Computed values

Crystal, Space group, Case, Theory, Result
NbPdSi, Pnma, "V substituting for Nb, 25% V", TM, DOS within ~0.4 eV of EF 0.616 states/eV per atom
RbScF2Cl2, P4/mmm, -, rSCAN, theoretical largest energy gap near the Fermi level 4.845 eV; theoretical gap between the highest occupied and lowest unoccupied levels 4.845 eV